First-principles data

| Formula | System | Functional | Remark | Vertical level above valence band of Si0.75Ge0.25 (charge -1 to -2) [eV] | Relaxation energy after the vertical transition (charge -1 to -2) [eV] | Vertical level above valence band of Si0.75Ge0.25 (charge -2 to -1) [eV] | Relaxation energy after the vertical transition (charge -2 to -1) [eV] | Mass-weighted displacement ΔQ between the charge states (-1/-2) [amu^½ Å] |
|---|---|---|---|---|---|---|---|---|
| Si vacancy near the SiO2/Si0.75Ge0.25(001) interface (Si0.75Ge0.25 strained to Si) | 8.9 Å into the Si0.75Ge0.25 from interface 2, at a site bonded to 1 Ge + 3 Si | HSE06 | one site in one model; a nearby site is lower; a lower state of another sort isn't counted; not converged with the cell's size; this method missed its lab check; includes rebonding | 0.91 | 0.31 | 0.44 | 0.15 | 3.7 |